compound & symmetry & method & volume [Å³/atom] \\
\hline
AuIn3As2S2 & P-4m2 & BEEF-vdW & 27.8 \\